First-principles data

compound  theory  In-S distance (new bond in the first product) [Å]  In-S Mayer bond order (new bond in the first product)  Hirshfeld charge on the In in the first product [e]  H-C distance (new bond in the second product) [Å]  H-C Mayer bond order (new bond in the second product)
reaction of In(CH3)3 with CH3SH to form In(CH3S)(CH3)2 and CH4 in the gas phase  ωB97X-D3(BJ)  2.38  1.05  0.56  1.10  1.00